Simulation summary

* Na2SeS (P-6m2): DFT-r2SCAN nearest-neighbour spacing d(S–S) 2.16 Å, nearest-neighbour spacing d(Se–Se) 2.44 Å, Na–S nearest-neighbor distance 2.85 Å, Na–Se nearest-neighbor distance 2.90 Å
* Nb2CrRu (P4/mmm): DFT-r2SCAN Nb–Cr nearest-neighbor distance 2.67 Å, Nb–Ru nearest-neighbor distance 2.74 Å
* Mo4O11 (Cc): r2SCAN+U Mo–O nearest-neighbor distance 1.75 Å
* Sc3MgRu4 (R-3m): DFT-r2SCAN Sc–Ru nearest-neighbor distance 2.69 Å, Mg–Ru nearest-neighbor distance 2.74 Å
* LaPtAl5 (P4/mmm): DFT-r2SCAN Pt–Al nearest-neighbor distance 2.59 Å, nearest-neighbour spacing d(Al–Al) 2.74 Å, La–Al nearest-neighbor distance 3.09 Å
* CsNa2PS4 (I-42m): r2SCAN+rVV10 P–S nearest-neighbor distance 2.05 Å, Na–S nearest-neighbor distance 2.80 Å, Cs–S nearest-neighbor distance 3.49 Å
* Pt12Sn3Bi (P4/mmm): DFT-r2SCAN nearest-neighbour spacing d(Pt–Pt) 2.82 Å, Pt–Sn nearest-neighbor distance 2.83 Å, Pt–Bi nearest-neighbor distance 2.87 Å
* CaFeGe2O6 (C2/c): r2SCAN+U Ge–O nearest-neighbor distance 1.72 Å, Fe–O nearest-neighbor distance 2.09 Å, Ca–O nearest-neighbor distance 2.35 Å
* W2MoB (Cmcm): DFT-r2SCAN W–B nearest-neighbor distance 2.30 Å, Mo–B nearest-neighbor distance 2.40 Å
* Na6SnO5 (I4mm): DFT-r2SCAN Sn–O nearest-neighbor distance 2.00 Å, Na–O nearest-neighbor distance 2.20 Å
* C9H8N2O7S (P-1): r2SCAN+rVV10 H–O nearest-neighbor distance 0.97 Å, H–N nearest-neighbor distance 1.04 Å, C–H nearest-neighbor distance 1.08 Å, O–N nearest-neighbor distance 1.22 Å, C–O nearest-neighbor distance 1.31 Å, C–N nearest-neighbor distance 1.33 Å
* Pd3PtAu12 (P4/mmm): DFT-r2SCAN Pd–Au nearest-neighbor distance 2.87 Å, Pt–Au nearest-neighbor distance 2.87 Å
* SrAg5Sn7 (Imm2): DFT-r2SCAN Ag–Sn nearest-neighbor distance 2.87 Å, nearest-neighbour spacing d(Ag–Ag) 2.89 Å, nearest-neighbour spacing d(Sn–Sn) 2.93 Å, Sr–Sn nearest-neighbor distance 3.39 Å
* TiV2Pt (P42/mmc): DFT-r2SCAN nearest-neighbour spacing d(V–V) 2.42 Å, nearest-neighbour spacing d(Ti–Ti) 2.44 Å, V–Pt nearest-neighbor distance 2.71 Å
* CaMg2Al (Cmcm): DFT-r2SCAN Mg–Al nearest-neighbor distance 2.89 Å, Ca–Al nearest-neighbor distance 3.20 Å
* Eu(SH)I (P63mc): r2SCAN+rVV10 H–S nearest-neighbor distance 1.34 Å, Eu–S nearest-neighbor distance 2.90 Å, H–I nearest-neighbor distance 3.12 Å